DFT results

With DFT-PBEsol, we obtain for Ru₃Ge (Fm3̄m) a density of 11.39 g/cm³, a mean distance to the nearest neighbour of 2.611 Å, a lattice constant a of 6.030 Å and a mean distance from the Ru site to its 8 nearest neighbours of 2.611 Å.
Calculations on IrAlO₄ (Pmmn) with DFT-r2SCAN yield a density of 7.998 g/cm³, a mean distance to the nearest neighbour of 1.895 Å, a lattice constant a of 6.265 Å, a lattice constant b of 6.278 Å and a lattice constant c of 5.980 Å.
Calculations on Ag2CdSiSe4 (Pmn21) with DFT-r2SCAN yield a density of 5.437 g/cm³, a mean distance to the nearest neighbour of 2.412 Å, a lattice constant a of 8.076 Å, a lattice constant b of 7.340 Å, a lattice constant c of 6.926 Å and a mean distance from the Ag site to its 4 nearest neighbours of 2.653 Å.
With rev-vdW-DF2, we obtain for CuIrI6 (C2/m) a density of 6.594 g/cm³, a mean distance to the nearest neighbour of 2.640 Å, a lattice constant a of 7.109 Å, a lattice constant b of 11.11 Å, a lattice constant c of 7.106 Å and a β of the conventional cell of 114.1 °.
Calculations on Cu₈In₂Sb (C2/m) with DFT-PBEsol yield a density of 8.910 g/cm³, a mean distance to the nearest neighbour of 2.526 Å, a lattice constant a of 6.992 Å, a lattice constant b of 13.11 Å, a lattice constant c of 4.557 Å and a β of the conventional cell of 129.9 °.
With DFT-r2SCAN, we obtain for MnCo₂Mg₃ (P4/mmm) a density of 4.248 g/cm³, a mean distance to the nearest neighbour of 2.655 Å, a lattice constant a of 3.272 Å, a lattice constant c of 8.969 Å and a mean distance from the Mg site to its first shell of neighbours of 2.882 Å.
Calculations on Au₄CuAg₄ (I4̄2m) with DFT-PBEsol yield a density of 13.65 g/cm³, a mean distance to the nearest neighbour of 2.546 Å, a lattice constant a of 5.073 Å, a lattice constant c of 12.13 Å and a mean distance from the Ag site to its 7 nearest neighbours of 2.818 Å.
With DFT-r2SCAN, we obtain for HfTi₂SiO₈ (Immm) a density of 5.811 g/cm³, a mean distance to the nearest neighbour of 1.872 Å, a lattice constant a of 5.943 Å, a lattice constant b of 6.355 Å, a lattice constant c of 6.511 Å and a mean distance from the Ti site to its 6 nearest neighbours of 1.965 Å.
With DFT-r2SCAN, we obtain for In₄B₃N₆P (R3m) a density of 5.830 g/cm³, a mean distance to the nearest neighbour of 1.813 Å, a lattice constant a of 3.252 Å, a lattice constant c of 56.59 Å and a mean distance from the In site to its first shell of neighbours of 2.106 Å.
Calculations on C₂H₄S₂ (Pna2₁) with rVV10 yield a density of 1.419 g/cm³, a mean distance to the nearest neighbour of 1.288 Å, a lattice constant a of 12.22 Å, a lattice constant b of 3.983 Å, a lattice constant c of 8.861 Å and a mean distance from the S site to its first shell of neighbours of 1.515 Å.
With DFT-PBEsol, we obtain for potassium hexafluoroantimonate (KSbF₆) (Fm3̄m) (uniaxial strain ε = +0.5% along [001]) a density of 2.453 g/cm³, a mean distance to the nearest neighbour of 1.995 Å, a shortest distance from F to its first shell of neighbours of 1.906 Å, a longest distance from F to its first shell of neighbours of 1.907 Å and a mean transverse strain of -0.036 %. In the lab, unstrained KSbF6 (cubic, Ia-3) shows a density of 3.457 g/cm³.
Calculations on Fe₄PtPd (F4̄3m) (uniaxial strain ε = +1% along [001]) with DFT-PBEsol yield a density of 11.80 g/cm³, a mean distance to the nearest neighbour of 2.478 Å, a shortest distance from Pt to its first shell of neighbours of 2.753 Å, a longest distance from Pt to its first shell of neighbours of 2.884 Å and a mean transverse strain of -0.321 %.
Calculations on Zr₃PtPdNiAl₃ (P6̄2m) with DFT-r2SCAN yield a density of 7.718 g/cm³, a mean distance to the nearest neighbour of 2.637 Å, a lattice constant a of 7.076 Å and a lattice constant c of 7.093 Å.
With DFT-r2SCAN, we obtain for Sc₂Ir₂Al (Immm) a density of 9.412 g/cm³, a mean distance to the nearest neighbour of 2.609 Å, a lattice constant a of 4.030 Å, a lattice constant b of 5.636 Å, a lattice constant c of 7.788 Å and a mean distance from the Ir site to its 10 nearest neighbours of 2.768 Å.
With DFT-r2SCAN, we obtain for MgScAlHfO6 (R3) a density of 5.745 g/cm³, a mean distance to the nearest neighbour of 1.972 Å, a lattice constant a of 5.149 Å, a lattice constant c of 14.00 Å and a mean distance from the Sc site to its 6 nearest neighbours of 2.121 Å.
With DFT-r2SCAN, we obtain for CaInBr₃ (Pnma) a density of 3.885 g/cm³, a mean distance to the nearest neighbour of 2.921 Å, a lattice constant a of 10.01 Å, a lattice constant b of 4.290 Å, a lattice constant c of 15.71 Å and a mean distance from the Ca site to its 6 nearest neighbours of 2.902 Å.